DFT results

We ran RPBE on r²SCAN geometries on dissolved Be in NbN in P-6m2 (rich limits set by the pure elements or spontaneous vacancies, ignoring other compounds) (remark: the same calculation in r2SCAN missed its lab check) and found that its activation energy for Nb-vacancy-mediated diffusion at equilibrium under Nb-rich conditions, referenced to the most stable site is 5.42 eV, its activation energy for N-vacancy-mediated diffusion at equilibrium under Nb-rich conditions, referenced to the most stable site is 5.41 eV, its activation energy for Nb-vacancy-mediated diffusion at equilibrium under N-rich conditions, referenced to the most stable site is 2.48 eV and its activation energy for N-vacancy-mediated diffusion at equilibrium under N-rich conditions, referenced to the most stable site is 10.11 eV.
When sodium impurity atoms dissolved in diniobium nitride (Nb2N) in P-31m (element-rich limits at μi = μi(pure element) or where a vacancy formation energy reaches zero, other compounds neglected) is calculated with optB86b-vdW on r²SCAN geometries (remark: the same calculation in r2SCAN missed its lab check), the activation energy for Nb-vacancy-mediated diffusion at equilibrium under Nb-rich conditions, referenced to the most stable site is 6.28 eV and the activation energy for Nb-vacancy-mediated diffusion at equilibrium under N-rich conditions, referenced to the most stable site is 4.71 eV.
When titanium impurity atoms dissolved in niobium disilicide (NbSi2) in P6_222 (element-rich limits at μi = μi(pure element) or where a vacancy formation energy reaches zero, other compounds neglected) is calculated with PBEsol on r²SCAN geometries (remark: the same calculation in r2SCAN missed its lab check; this route is in doubt), the activation energy for Nb-vacancy-mediated diffusion at equilibrium under Nb-rich conditions, referenced to the most stable site is 8.60 eV and the activation energy for Nb-vacancy-mediated diffusion at equilibrium under Si-rich conditions, referenced to the most stable site is 6.62 eV.
When zinc impurity atoms dissolved in niobium carbide (NbC) in Fm-3m (element-rich limits at μi = μi(pure element) or where a vacancy formation energy reaches zero, other compounds neglected) is calculated with r2SCAN (remark: this method missed its lab check; this route is in doubt), the activation energy for Nb-vacancy-mediated diffusion at equilibrium under Nb-rich conditions, referenced to the most stable site is 7.41 eV, the activation energy for C-vacancy-mediated diffusion at equilibrium under Nb-rich conditions, referenced to the most stable site is 3.44 eV, the activation energy for Nb-vacancy-mediated diffusion at equilibrium under C-rich conditions, referenced to the most stable site is 7.35 eV and the activation energy for C-vacancy-mediated diffusion at equilibrium under C-rich conditions, referenced to the most stable site is 3.63 eV.
We ran RPBE on r²SCAN geometries on vanadium impurity atoms dissolved in N3Nb4 in I4/mmm (element-rich limits at μi = μi(pure element) or where a vacancy formation energy reaches zero, other compounds neglected) (remark: the same calculation in r2SCAN missed its lab check) and found that its activation energy for Nb-vacancy-mediated diffusion at equilibrium under Nb-rich conditions, referenced to the most stable site is 4.42 eV and its activation energy for Nb-vacancy-mediated diffusion at equilibrium under N-rich conditions, referenced to the most stable site is 3.05 eV.